Crystal  Space group  Case  Functional  Result  measured
Ge1 K2 Pt2  C2/c  -  r2SCAN  bulk modulus B_0 58 GPa  -
Al1 Co1 O3  R-3  -  r2SCAN  V/N 8.5 Å^3/atom  -
MoO2 (molybdenum dioxide)  Pbcn  -  PBEsol  mass density 6.64 g/cm^3; E_hull (compound itself excluded from the hull) 39 meV per atom; density of states at the Fermi level 0.38 per eV per atom  MoO2 (P21/c): density 6.47 g/cm³ (given as specific gravity)
(10-11)-oriented Sc2 Te6 Zr3 surface  P-31m  -  r2SCAN+rVV10  E_vac − E_F 3.79 eV  -
N1 Sc1 Zr3  Pm-3m  -  r2SCAN  v_F (rms) 3.02 10⁵ m/s; a-axis plasma energy ħω_p 3.37 eV; plasma frequency along the b axis 3.37 eV; Drude plasma frequency for E ∥ c 3.37 eV  -
Hg1 Sn1 Te4 Zn1  P-421m  -  HSE06  calculated band gap E_g 1.10 eV  -
Mg3N2  Pbcn  -  r2SCAN  elastic shear modulus 92 GPa; E 222 GPa  -
Ba2 H3 I1  P-3m1  -  HSE06  calculated direct gap E_g^dir 3.55 eV  -
Al1 Ga2 P3  Pmma  -  r2SCAN  mass density 3.50 g/cm^3; E_hull (compound itself excluded from the hull) 143 meV per atom; cohesive energy (E_coh) 3.69 eV per atom  -
Bi1 In2 Te1  P4/mmm  spin-orbit: if heavy  the bands' velocities (r2SCAN, with PBEsol's spin-orbit correction)  plasma frequency ω_p (r²SCAN, with any spin-orbit correction) 5.58 eV  -
(001)-oriented Pt1 S1 Si1 surface  Pbca  -  r2SCAN  ionisation energy 5.74 eV  -
Hg2SnS4  I-42m  -  r2SCAN+rVV10  elastic shear modulus 12 GPa; E 32 GPa  -